DFT results

BEEF-vdW gives Ge1 Te3 Tl1 (space group P21/m, #11) a DOS near E_F (about ±0.2 eV) of 0.430 states/eV per atom. MACE-MPA-0 (machine-learned potential) predicts that Mn5FeCo6 (space group Cmmm) has a bulk modulus K of 178 GPa. DFT-HSE06 gives Cl2 I2 K2 Mg1 (space group I4/mmm, #139) (under 1.5 GPa) a calculated min. direct gap of 4.879 eV, a VRH shear modulus G of 11.60 GPa, a modulus of elasticity (Hill average) of 30.29 GPa, a second-order elastic constant C11 of 49.24 GPa, a second-order elastic constant C12 of 20.57 GPa and a second-order elastic constant C13 of 13.27 GPa. DFT-PBEsol predicts that Sr2YBiO2Te3 (space group Cm) (-2.4% biaxial strain in the (001) plane) has a mean atomic volume of 26 Å³/atom. DFT-PBEsol predicts that Nb1 Ni1 (space group P4/mmm, #123) (in the unit cell of NbPd) has a magnetic moment of 0.0 μ_B/atom. DFT-HSE06 gives C8 Nb3 Si5 (space group P3m1, #156) (under 2 GPa) a DOS near E_F (about ±0.4 eV) of 0.250 states/eV per atom. DFT-PBEsol predicts that Al1 La2 O6 Sc1 (space group I4/m, #87) has a lowest photon energy hν with α ≥ 10 μm⁻¹ of 4.643 eV, an optical reflectivity at a wavelength of 589 nm of 16.23 %, a refractive index n (λ = 589 nm) of 2.349, an Im(ñ) at 589 nm of 0.000, a refractive index n (λ = 193 nm) of 2.628 and an Im(ñ) at 193 nm of 1.022. DFT-r2SCAN gives Cr1 Ir2 Mn1 (space group P2/m, #10) a DOS near E_F (about ±0.2 eV) of 0.760 states/eV per atom.